{"compound": "Pd2Zn intermetallic", "space_group": "Pnma", "method": "r2SCAN meta-GGA", "mean atomic volume [Å³ per atom]": 14.3}